First-principles data

We ran optB88-vdW//rev-vdW-DF2 on CCCHCCC/Mo(321) (remark: the same calculation in rev-vdW-DF2 missed its lab check) and found that its E$_{f}$ (vs. CH$_{4}$(g), H$_{2}$(g)) is 6.05 eV.
We ran RPBE//rev-vdW-DF2 on CH3C(C)C(CC)CHCHCC adsorbed on Ru(0001) (remark: the same calculation in rev-vdW-DF2 missed its lab check) and found that its E$_{f}$ (vs. CH$_{4}$(g), H$_{2}$(g)) is 13.89 eV.
When F_O in low-density a-InGaZnO$_{4}$ (5.53 g/cm³) (E$_{F}$ at CBM, vs. ½F$_{2}$ and ½O$_{2}$, original O-site coordination: 1 Zn (1.96 Å) + 2 In (2.05, 2.07 Å)) is calculated with r2SCAN meta-GGA (remark: a learned potential made the glass; not checked against measurements; one site in one model), the E$_{f}$ (q = +1) is -1.23 eV.